Within PET-OMat-S (machine-learned potential), 4H-CSi in P6_3mc (+4.5% shear strain between [0001] and [1-100]) is found to have an energy relative to the unstrained structure of 10.34 meV atom⁻¹ and a shear stress component of 7.020 GPa.
LaSe2 in Immm (+2.25% biaxial strain in the (010) plane, other dimensions held) was studied in MACE-MPA-0 (machine-learned potential), where its energy relative to the unstrained structure equals 7.169 meV atom⁻¹ and its average of the two in-plane principal stresses (tension taken as positive) equals 1.634 GPa.
hexagonal-diamond Ge in P6_3/mmc (-1% uniaxial strain along [1-100]) was studied in GFN1-xTB (tight binding), where its energy relative to the unstrained structure equals 0.691 meV atom⁻¹ and its uniaxial stress (+ tensile, − compressive) equals -0.932 GPa.
Within LDA, Mo2SSeTe2 in R3m (-1.2% biaxial strain in the (0001) plane) is found to have an energy relative to the unstrained structure of 4.040 meV atom⁻¹ and an average of the two in-plane principal stresses (tension taken as positive) of -2.601 GPa.
Al2As4In4NSb in Pm (+1.5% uniaxial strain along [100]) was studied in PBEsol, where its energy relative to the unstrained structure equals 1.360 meV atom⁻¹ and its uniaxial stress (+ tensile, − compressive) equals 1.151 GPa.
Within PET-OMAD-S (machine-learned potential), Al4P2AsSb in Amm2 (-0.75% biaxial strain in the (001) plane) is found to have an energy relative to the unstrained structure of 0.759 meV atom⁻¹ and an average of the two in-plane principal stresses (tension taken as positive) of -0.711 GPa.
Within PBEsol, AlGaN2 in Pmc2_1 (-2% biaxial strain in the (001) plane) is found to have an energy relative to the unstrained structure of 13.15 meV atom⁻¹ and an average of the two in-plane principal stresses (tension taken as positive) of -9.500 GPa.
AlAs (-2% biaxial strain in the (111) plane) was studied in PBEsol+D4, where its energy relative to the unstrained structure equals 9.406 meV atom⁻¹ and its average of the two in-plane principal stresses (tension taken as positive) equals -3.438 GPa.
Within r2SCAN+rVV10, graphite (C) in P63/mmc (+3.6% shear strain between [11-20] and [0001]) is found to have an energy relative to the unstrained structure of 0.182 meV atom⁻¹ and a shear stress component of 0.187 GPa.
Within PET-OMAD-S+D3(BJ) (machine-learned potential), AlAs2B in P-4m2 (+1% biaxial strain in the (001) plane, other dimensions held) is found to have an energy relative to the unstrained structure of 2.216 meV atom⁻¹ and an average of the two in-plane principal stresses (tension taken as positive) of 1.982 GPa.
Within BLYP, LuSe8V2Y in I-4 (+1.5% biaxial strain in the (001) plane) is found to have an energy relative to the unstrained structure of 2.637 meV atom⁻¹ and an average of the two in-plane principal stresses (tension taken as positive) of 1.046 GPa.
SrCaHf2N4 in P4mm (+1.6% biaxial strain in the (001) plane) was studied in PBEsol, where its energy relative to the unstrained structure equals 5.216 meV atom⁻¹ and its average of the two in-plane principal stresses (tension taken as positive) equals 3.256 GPa.